Relaxed structures from a DFT study of Si on Ge's site at the Lomer edge dislocation in Ge (Fd-3m)

They can include metastable forms and reference structures, such as a clean host or a free molecule. Learned potentials proposed many of the starting structures, and made any amorphous part.

The defect in the dipole's cell (Ge559Si, charge -2), relaxed in r2SCAN:
560
Lattice="19.962 -20.1924 -2.0262 19.9653 20.1924 1.9898 0 0 16.0607" pbc="T T T"
Ge 30.607 -4.752 -0.059
Ge 20.053 -18.038 -0.019
Ge 18.173 -16.554 -0.018
Ge 22.157 -16.59 -0.021
Ge 20.497 -12.271 -0.017
Ge 24.512 -12.273 -0.022
Ge 16.59 -12.213 -0.014
Ge 12.659 -12.088 -0.012
Ge 10.644 -10.765 -0.01
Ge 14.664 -10.766 -0.013
Ge 18.565 -10.795 -0.016
Ge 22.509 -10.824 -0.02
Ge 26.579 -10.847 -0.025
Ge 8.649 -6.771 -0.008
Ge 12.649 -6.769 -0.012
Ge 16.529 -6.606 -0.014
Ge 20.409 -6.496 -0.018
Ge 24.438 -6.458 -0.023
Ge 28.564 -6.303 -0.032
Ge 32.651 -6.301 -0.036
Ge 10.648 -5.474 -0.01
Ge 6.783 -5.263 -0.008
Ge 14.515 -5.262 -0.012
Ge 18.371 -5.06 -0.016
Ge 22.35 -5.038 -0.019
Ge 26.407 -4.957 -0.024
Ge 34.81 -4.956 -0.034
Ge 9.404 -1.308 -0.009
Ge 11.899 -1.306 -0.011
Ge 5.634 -0.822 -0.005
Ge 15.667 -0.822 -0.015
Ge 19.692 -0.752 -0.019
Ge 1.603 -0.749 -0.002
Ge 23.72 -0.701 -0.02
Ge 37.492 -0.696 -0.038
Ge 27.837 -0.569 -0.033
Ge 33.372 -0.567 -0.038
Ge 19.684 -19.444 1.989
Ge 22.343 -15.157 1.988
Ge 18.36 -15.135 1.99
Ge 20.4 -13.7 1.989
Ge 24.434 -13.738 1.985
Ge 16.521 -13.585 1.994
Ge 10.647 -9.427 1.997
Ge 14.667 -9.424 1.994
Ge 18.567 -9.399 1.992
Ge 22.511 -9.372 1.988
Ge 26.582 -9.343 1.981
Ge 30.608 -9.334 1.978
Ge 8.631 -8.103 1.999
Ge 12.661 -8.102 1.996
Ge 16.594 -7.979 1.993
Ge 20.501 -7.923 1.991
Ge 24.514 -7.921 1.985
Ge 28.592 -7.82 1.978
Ge 10.65 -4.171 1.998
Ge 6.871 -3.9 2
Ge 14.432 -3.898 1.995
Ge 18.189 -3.643 1.991
Ge 22.164 -3.608 1.988
Ge 26.267 -3.5 1.984
Ge 34.947 -3.495 1.974
Ge 30.605 -3.239 1.972
Ge 8.876 -2.596 1.998
Ge 12.425 -2.598 1.997
Ge 5.188 -2.219 2.002
Ge 16.116 -2.218 1.993
Ge 20.065 -2.153 1.99
Ge 24.075 -2.112 1.989
Ge 37.143 -2.112 1.97
Ge 28.237 -1.97 1.983
Ge 32.973 -1.971 1.977
Ge 8.279 1.971 2.001
Ge 13.023 1.971 1.995
Ge 4.11 2.112 2.007
Ge 17.184 2.112 1.988
Ge 21.192 2.154 1.987
Ge 25.145 2.213 1.98
Ge 36.062 2.215 1.972
Ge 28.831 2.598 1.98
Ge 32.38 2.597 1.979
Ge 10.65 3.242 1.998
Ge 6.306 3.496 2.003
Ge 14.991 3.501 1.993
Ge 19.093 3.609 1.99
Ge 23.071 3.64 1.984
Ge 26.824 3.899 1.981
Ge 34.384 3.901 1.977
Ge 30.606 4.171 1.979
Ge 8.627 7.826 2
Ge 12.668 7.828 1.996
Ge 16.742 7.924 1.991
Ge 20.755 7.924 1.986
Ge 24.662 7.98 1.983
Ge 28.595 8.103 1.981
Ge 10.647 9.338 1.998
Ge 14.676 9.35 1.995
Ge 18.745 9.373 1.989
Ge 22.689 9.4 1.985
Ge 26.589 9.425 1.983
Ge 24.735 13.586 1.983
Ge 16.82 13.74 1.992
Ge 20.854 13.7 1.987
Ge 22.893 15.133 1.986
Ge 18.911 15.158 1.99
Ge 20.054 -18.037 3.997
Ge 18.175 -16.551 3.999
Ge 22.158 -16.589 3.995
Ge 20.497 -12.272 3.998
Ge 24.513 -12.272 3.993
Ge 16.59 -12.213 4.001
Ge 12.659 -12.089 4.003
Ge 10.644 -10.765 4.005
Ge 14.664 -10.766 4.002
Ge 18.565 -10.795 4
Ge 22.509 -10.824 3.995
Ge 26.58 -10.845 3.989
Ge 8.649 -6.771 4.007
Ge 12.649 -6.769 4.003
Ge 16.529 -6.606 4.001
Ge 20.408 -6.497 3.998
Ge 24.438 -6.458 3.993
Ge 28.56 -6.311 3.989
Ge 32.655 -6.308 3.984
Ge 10.648 -5.474 4.005
Ge 6.783 -5.263 4.007
Ge 14.515 -5.262 4.003
Ge 18.371 -5.06 4
Ge 22.349 -5.038 3.996
Ge 26.405 -4.958 3.992
Ge 34.811 -4.956 3.981
Ge 30.607 -4.775 3.982
Ge 9.404 -1.308 4.006
Ge 11.899 -1.307 4.005
Ge 5.635 -0.822 4.01
Ge 15.666 -0.822 4
Ge 19.69 -0.752 3.997
Ge 1.605 -0.748 4.014
Ge 23.717 -0.7 3.996
Ge 37.495 -0.695 3.978
Ge 27.819 -0.557 3.99
Ge 33.389 -0.555 3.984
Ge 7.866 0.556 4.009
Ge 13.436 0.559 4.003
Ge 3.76 0.696 4.014
Ge 17.539 0.701 3.996
Ge 21.566 0.753 3.995
Ge 25.591 0.823 3.992
Ge 35.619 0.822 3.982
Ge 29.357 1.308 3.988
Ge 31.851 1.309 3.987
Ge 10.649 4.777 4.006
Ge 6.444 4.958 4.011
Ge 14.851 4.96 4
Ge 18.906 5.039 3.997
Ge 22.886 5.059 3.991
Ge 26.74 5.263 3.989
Ge 34.473 5.264 3.985
Ge 30.608 5.474 3.986
Ge 8.6 6.311 4.008
Ge 12.696 6.314 4.003
Ge 16.818 6.461 4
Ge 20.849 6.497 3.994
Ge 24.727 6.607 3.991
Ge 28.607 6.77 3.989
Ge 32.607 6.772 3.985
Ge 18.746 10.825 3.997
Ge 22.691 10.796 3.993
Ge 26.591 10.767 3.99
Ge 14.674 10.854 4
Ge 24.665 12.214 3.991
Ge 16.743 12.275 3.999
Ge 20.758 12.272 3.994
Ge 12.663 12.375 4
Ge 19.096 16.591 3.998
Ge 23.079 16.551 3.994
Ge 21.2 18.038 3.996
Ge 19.684 -19.444 6.004
Ge 22.344 -15.156 6.003
Ge 18.361 -15.134 6.008
Ge 20.4 -13.699 6.005
Ge 24.435 -13.736 6
Ge 16.521 -13.585 6.009
Ge 10.646 -9.427 6.013
Ge 14.667 -9.424 6.009
Ge 18.567 -9.399 6.007
Ge 22.511 -9.372 6.003
Ge 26.58 -9.346 5.998
Ge 30.608 -9.335 5.995
Ge 8.631 -8.104 6.014
Ge 12.66 -8.102 6.011
Ge 16.593 -7.979 6.009
Ge 20.5 -7.924 6.006
Ge 24.513 -7.922 6.001
Ge 28.588 -7.824 5.997
Ge 10.65 -4.171 6.013
Ge 6.871 -3.9 6.015
Ge 14.432 -3.898 6.011
Ge 18.188 -3.643 6.007
Ge 22.164 -3.608 6.003
Ge 26.265 -3.5 5.999
Ge 34.949 -3.495 5.99
Ge 30.605 -3.24 5.994
Ge 8.876 -2.596 6.013
Ge 12.425 -2.598 6.012
Ge 5.188 -2.219 6.017
Ge 16.116 -2.217 6.009
Ge 20.065 -2.153 6.005
Ge 24.073 -2.111 6.004
Ge 37.145 -2.111 5.985
Ge 28.234 -1.97 5.997
Ge 32.976 -1.971 5.991
Ge 8.279 1.972 6.016
Ge 13.022 1.971 6.01
Ge 4.111 2.112 6.022
Ge 17.183 2.113 6.003
Ge 21.191 2.154 6.003
Ge 25.14 2.218 5.999
Ge 36.067 2.219 5.99
Ge 28.831 2.599 5.995
Ge 32.379 2.598 5.994
Ge 10.65 3.243 6.013
Ge 6.306 3.497 6.018
Ge 14.991 3.502 6.008
Ge 19.092 3.609 6.005
Ge 23.068 3.644 6.001
Ge 26.823 3.899 5.997
Ge 34.384 3.901 5.993
Ge 30.605 4.172 5.994
Ge 8.627 7.826 6.015
Ge 12.668 7.828 6.011
Ge 16.741 7.925 6.006
Ge 20.756 7.924 6.001
Ge 24.662 7.979 5.999
Ge 28.595 8.102 5.996
Ge 10.647 9.339 6.013
Ge 14.675 9.352 6.009
Ge 18.745 9.373 6.004
Ge 22.688 9.4 6
Ge 26.589 9.424 5.998
Ge 24.735 13.586 5.998
Ge 16.821 13.74 6.007
Ge 20.854 13.699 6.003
Ge 22.893 15.133 6.001
Ge 18.912 15.158 6.005
Ge 20.053 -18.038 8.012
Ge 18.173 -16.554 8.015
Ge 22.157 -16.589 8.01
Ge 20.497 -12.271 8.013
Ge 24.513 -12.272 8.009
Ge 16.59 -12.213 8.016
Ge 12.659 -12.088 8.018
Ge 10.644 -10.765 8.02
Ge 14.664 -10.766 8.017
Ge 18.565 -10.795 8.015
Ge 22.509 -10.824 8.011
Ge 26.58 -10.845 8.007
Ge 8.649 -6.771 8.022
Ge 12.649 -6.769 8.018
Ge 16.529 -6.606 8.017
Ge 20.408 -6.497 8.013
Ge 24.437 -6.458 8.008
Ge 28.56 -6.31 8.005
Ge 32.654 -6.308 8
Ge 10.648 -5.474 8.02
Ge 6.783 -5.263 8.023
Ge 14.515 -5.262 8.018
Ge 18.371 -5.06 8.015
Ge 22.349 -5.038 8.011
Ge 26.405 -4.958 8.008
Ge 34.811 -4.956 7.997
Ge 30.607 -4.775 8.006
Ge 9.404 -1.307 8.021
Ge 11.899 -1.306 8.02
Ge 5.635 -0.822 8.026
Ge 15.666 -0.822 8.016
Ge 19.69 -0.751 8.012
Ge 1.605 -0.748 8.029
Ge 23.717 -0.7 8.011
Ge 37.495 -0.695 7.994
Ge 27.819 -0.557 8.004
Ge 33.388 -0.555 7.999
Ge 7.866 0.556 8.024
Ge 13.437 0.558 8.018
Ge 3.76 0.696 8.029
Ge 17.539 0.701 8.011
Ge 21.567 0.752 8.011
Ge 25.591 0.823 8.007
Ge 35.619 0.822 7.997
Ge 29.357 1.308 8.002
Ge 31.851 1.309 8.001
Ge 10.649 4.778 8.021
Ge 6.444 4.958 8.026
Ge 14.851 4.96 8.015
Ge 18.905 5.04 8.012
Ge 22.886 5.059 8.009
Ge 26.74 5.263 8.005
Ge 34.473 5.264 8
Ge 30.608 5.474 8.003
Ge 8.6 6.312 8.024
Ge 12.696 6.314 8.019
Ge 16.817 6.462 8.015
Ge 20.849 6.497 8.01
Ge 24.727 6.607 8.006
Ge 28.607 6.77 8.004
Ge 32.607 6.772 8.001
Ge 18.746 10.825 8.012
Ge 22.691 10.796 8.008
Ge 26.591 10.767 8.005
Ge 14.676 10.851 8.018
Ge 24.665 12.214 8.006
Ge 16.744 12.275 8.015
Ge 20.758 12.272 8.009
Ge 12.666 12.37 8.019
Ge 19.097 16.591 8.013
Ge 23.079 16.551 8.009
Ge 21.201 18.038 8.011
Ge 19.682 -19.444 10.02
Ge 22.343 -15.157 10.018
Ge 18.361 -15.134 10.022
Ge 20.4 -13.699 10.02
Ge 24.434 -13.738 10.015
Ge 16.521 -13.585 10.024
Ge 10.647 -9.426 10.028
Ge 14.667 -9.424 10.025
Ge 18.567 -9.398 10.023
Ge 22.512 -9.372 10.019
Ge 26.581 -9.343 10.015
Ge 30.608 -9.334 10.011
Ge 8.631 -8.103 10.03
Ge 12.661 -8.102 10.026
Ge 16.594 -7.979 10.024
Ge 20.501 -7.923 10.021
Ge 24.514 -7.921 10.017
Ge 28.592 -7.82 10.016
Ge 10.65 -4.171 10.028
Ge 6.871 -3.9 10.03
Ge 14.432 -3.898 10.026
Ge 18.189 -3.643 10.022
Ge 22.164 -3.608 10.018
Ge 26.267 -3.5 10.015
Ge 34.947 -3.495 10.005
Ge 30.605 -3.238 10.017
Ge 8.876 -2.596 10.029
Ge 12.425 -2.598 10.027
Ge 5.188 -2.219 10.033
Ge 16.116 -2.218 10.024
Ge 20.065 -2.153 10.02
Ge 24.075 -2.112 10.019
Ge 37.143 -2.111 10.001
Ge 28.236 -1.97 10.012
Ge 32.973 -1.971 10.006
Ge 8.279 1.972 10.032
Ge 13.023 1.971 10.025
Ge 4.11 2.112 10.038
Ge 17.183 2.113 10.019
Ge 21.192 2.154 10.018
Ge 25.145 2.214 10.017
Ge 36.062 2.215 10.009
Ge 28.831 2.598 10.01
Ge 32.38 2.597 10.009
Ge 10.65 3.243 10.029
Ge 6.306 3.496 10.033
Ge 14.991 3.501 10.023
Ge 19.093 3.609 10.02
Ge 23.07 3.64 10.017
Ge 26.824 3.899 10.012
Ge 34.384 3.901 10.008
Ge 30.605 4.171 10.01
Ge 8.627 7.827 10.031
Ge 12.668 7.828 10.027
Ge 16.741 7.925 10.022
Ge 20.755 7.925 10.017
Ge 24.662 7.98 10.014
Ge 28.595 8.103 10.012
Ge 10.647 9.339 10.029
Ge 14.675 9.352 10.026
Ge 18.744 9.374 10.019
Ge 22.688 9.4 10.015
Ge 26.589 9.425 10.013
Ge 24.735 13.586 10.014
Ge 16.821 13.74 10.023
Ge 20.854 13.699 10.018
Ge 22.893 15.133 10.016
Ge 18.912 15.158 10.02
Ge 20.053 -18.038 12.027
Ge 18.174 -16.553 12.029
Ge 22.157 -16.59 12.025
Ge 20.497 -12.272 12.028
Ge 24.512 -12.273 12.024
Ge 16.59 -12.213 12.031
Ge 12.659 -12.088 12.034
Ge 10.644 -10.765 12.035
Ge 14.664 -10.766 12.032
Ge 18.565 -10.795 12.03
Ge 22.509 -10.824 12.026
Ge 26.579 -10.847 12.021
Ge 8.649 -6.771 12.037
Ge 12.649 -6.769 12.034
Ge 16.529 -6.606 12.032
Ge 20.409 -6.497 12.028
Ge 24.438 -6.458 12.024
Ge 28.564 -6.304 12.025
Ge 32.651 -6.301 12.021
Ge 10.648 -5.474 12.036
Ge 6.783 -5.263 12.038
Ge 14.515 -5.262 12.033
Ge 18.372 -5.06 12.03
Ge 22.35 -5.038 12.026
Ge 26.407 -4.958 12.024
Ge 34.81 -4.956 12.013
Ge 30.607 -4.752 12.048
Ge 9.404 -1.308 12.036
Ge 11.899 -1.307 12.035
Ge 5.634 -0.822 12.041
Ge 15.667 -0.822 12.031
Ge 19.692 -0.752 12.028
Ge 1.603 -0.749 12.044
Ge 23.72 -0.701 12.027
Ge 37.492 -0.696 12.009
Ge 27.837 -0.569 12.027
Ge 33.371 -0.567 12.022
Ge 7.866 0.556 12.039
Ge 13.437 0.558 12.033
Ge 3.758 0.695 12.044
Ge 17.541 0.7 12.027
Ge 21.569 0.752 12.026
Ge 25.599 0.815 12.026
Ge 35.61 0.815 12.017
Ge 29.358 1.309 12.018
Ge 31.85 1.31 12.017
Ge 10.649 4.777 12.036
Ge 6.444 4.958 12.041
Ge 14.851 4.96 12.03
Ge 18.906 5.039 12.027
Ge 22.886 5.059 12.023
Ge 26.741 5.263 12.02
Ge 34.473 5.264 12.015
Ge 30.608 5.475 12.017
Ge 8.6 6.311 12.039
Ge 12.696 6.314 12.034
Ge 16.818 6.461 12.03
Ge 20.849 6.497 12.025
Ge 24.727 6.607 12.021
Ge 28.607 6.77 12.019
Ge 32.607 6.772 12.016
Ge 18.746 10.825 12.027
Ge 22.691 10.796 12.023
Ge 26.591 10.767 12.021
Ge 14.674 10.854 12.035
Ge 24.665 12.214 12.022
Ge 16.743 12.276 12.03
Ge 20.758 12.272 12.025
Ge 12.663 12.375 12.038
Ge 19.096 16.591 12.028
Ge 23.079 16.551 12.024
Ge 21.2 18.038 12.026
Ge 19.682 -19.444 14.034
Ge 22.343 -15.157 14.033
Ge 18.361 -15.134 14.037
Ge 20.4 -13.699 14.035
Ge 24.434 -13.738 14.03
Ge 16.521 -13.585 14.039
Ge 10.646 -9.426 14.043
Ge 14.667 -9.424 14.04
Ge 18.567 -9.399 14.038
Ge 22.511 -9.372 14.034
Ge 26.579 -9.346 14.028
Ge 30.608 -9.334 14.025
Ge 8.631 -8.103 14.045
Ge 12.66 -8.102 14.041
Ge 16.593 -7.979 14.039
Ge 20.5 -7.924 14.036
Ge 24.513 -7.922 14.031
Ge 28.588 -7.823 14.027
Ge 10.65 -4.171 14.043
Ge 6.87 -3.9 14.045
Ge 14.433 -3.898 14.041
Ge 18.192 -3.643 14.037
Ge 22.171 -3.608 14.033
Ge 26.285 -3.497 14.03
Ge 34.93 -3.493 14.02
Si 30.605 -3.259 14.025
Ge 8.876 -2.597 14.044
Ge 12.425 -2.598 14.042
Ge 5.186 -2.219 14.048
Ge 16.118 -2.218 14.039
Ge 20.07 -2.154 14.035
Ge 24.084 -2.112 14.034
Ge 37.134 -2.112 14.016
Ge 28.288 -1.998 14.027
Ge 32.924 -1.997 14.022
Ge 8.279 1.971 14.047
Ge 13.023 1.971 14.04
Ge 17.183 2.112 14.034
Ge 21.192 2.154 14.033
Ge 25.143 2.215 14.029
Ge 36.064 2.216 14.02
Ge 28.831 2.599 14.026
Ge 32.38 2.598 14.024
Ge 10.65 3.242 14.044
Ge 6.306 3.496 14.048
Ge 14.991 3.501 14.038
Ge 19.093 3.609 14.035
Ge 23.07 3.642 14.031
Ge 26.824 3.899 14.027
Ge 34.384 3.901 14.023
Ge 30.605 4.172 14.025
Ge 8.627 7.826 14.046
Ge 12.668 7.828 14.042
Ge 16.742 7.924 14.037
Ge 20.756 7.924 14.032
Ge 24.662 7.98 14.029
Ge 28.595 8.103 14.027
Ge 10.647 9.338 14.044
Ge 14.676 9.35 14.04
Ge 18.745 9.373 14.034
Ge 22.689 9.4 14.03
Ge 26.589 9.425 14.028
Ge 24.734 13.586 14.029
Ge 16.82 13.741 14.038
Ge 20.854 13.7 14.033
Ge 22.893 15.133 14.031
Ge 18.911 15.158 14.035
Ge 4.11 2.112 14.052
Ge 13.437 0.558 16.048
Ge 17.541 0.7 16.042
Ge 21.569 0.752 16.041
Ge 25.6 0.814 16.033
Ge 35.61 0.815 16.023
Ge 29.358 1.309 16.033
Ge 31.85 1.31 16.032
Ge 14.851 4.96 16.046
Ge 18.906 5.039 16.042
Ge 22.886 5.059 16.038
Ge 26.741 5.263 16.035
Ge 34.473 5.264 16.03
Ge 30.608 5.475 16.033
Ge 12.696 6.313 16.049
Ge 16.818 6.461 16.045
Ge 20.849 6.497 16.04
Ge 24.727 6.607 16.036
Ge 28.607 6.77 16.034
Ge 32.607 6.772 16.031
Ge 18.746 10.825 16.042
Ge 22.691 10.796 16.038
Ge 26.591 10.767 16.036
Ge 14.676 10.85 16.048
Ge 24.665 12.214 16.037
Ge 16.744 12.275 16.045
Ge 20.758 12.272 16.04
Ge 12.667 12.37 16.049
Ge 19.09 16.591 16.043
Ge 23.076 16.551 16.039
Ge 21.196 18.037 16.041
Ge 7.865 0.556 16.054
Ge 3.758 0.695 16.059
Ge 10.649 4.777 16.051
Ge 6.443 4.958 16.056
Ge 8.6 6.311 16.054
